DFT results

crystal  space group  theory  layer exfoliation energy [meV/Å²]
HfSe5  Cmcm  vdW-DF3-opt2  18.1
hexagonal GdHI2  #194  r2SCAN+rVV10  13.9